{"formula": "(110)-oriented Ti2TaOs2Au2 surface", "sg": "I4/mmm", "xc": "DFT-r2SCAN", "workfunction [eV]": 4.62}
{"formula": "Cd2ZnSe3", "sg": "Imm2", "xc": "r²SCAN+rVV10", "bulk modulus K [GPa]": 58}
{"formula": "(411)-oriented SrLaCuTiO6 surface", "sg": "P2/c", "xc": "DFT-r2SCAN", "surface energy σ [J/m2]": 1.31}
{"formula": "(100)-oriented CuBeGaSe3 surface", "sg": "P2_1", "xc": "r²SCAN+rVV10", "ionization potential [eV]": 5.30}